Simulation summary

Task: estimate the HSE06 result for a P interstitial defect (Pᵢ) in HfZrO₄ (space group P2₁, no. 4) (alloy with ordered site occupancies) (remark: the guest may have taken a host atom's site; this charge state isn't settled).
Answer: distance from the P atom to its nearest neighbour, Hf (charge -5) 2.42 Å